Computed values

formula, space group, method, result
tetragonal Fe4Hf5Mo, "P4/mmm, no. 123", r2SCAN, maximum ρλ over the transport axes 53.1 ×10⁻¹⁶ Ω m²
tetragonal BiInO6Ta, "P42nm, no. 102", r2SCAN, 6s-projected local density of states at the Fermi level per eV per bismuth atom 0.40; 6p-projected local density of states at the Fermi level per eV per bismuth atom 0.026; 5s-projected local density of states at the Fermi level per eV per indium atom 0.010; 5p-projected local density of states at the Fermi level per eV per indium atom 0.015; 5d-projected local density of states at the Fermi level per eV per tantalum atom 0.16; 2p-projected local density of states at the Fermi level per eV per oxygen atom 0.17
K3Cu2Cl9, P-3m1, r2SCAN, energy above the hull (EAH) 39 meV/atom; cohesive energy (E_coh) 2.85 eV per atom; density ρ 2.79 g/cm³
tetragonal As2CaHfO8, "I-4m2, no. 119", r2SCAN, absolute value of eQV_zz/h at the hafnium nucleus 780 MHz; highest pure quadrupole resonance frequency of hafnium 167 MHz
tetragonal Al2CuFeIr2Ti2, "P-4m2, no. 115", r2SCAN, volume 13.7 Å³ per atom
Y4PtTeS2, P2/m, r2SCAN, enthalpy of formation -1.79 eV per atom
monoclinic Ba3Ga2, "C2/c, no. 15", r2SCAN, unscreened Drude ħω_p 1.55 eV; smallest principal Drude plasma energy ħω_p 1.37 eV; lowest plasmon energy 8.73 eV; Q_LSP (−ε′/ε″) at 633 nm 0.04; solar absorptance αs (opaque) 49 %; VLT (10 nm film) 35 %
hexagonal La5Pb3, "P63/mcm, no. 193", r2SCAN, C11 88.0 GPa; C12 36.4 GPa; C13 28.2 GPa; C33 64.2 GPa; C44 24.9 GPa